First-principles data

Formula  Space group  Theory  Density of states within about 0.4 eV of the Fermi level [states/eV per atom]
TaTi2Mo5  P42/mmc  LAK  1.023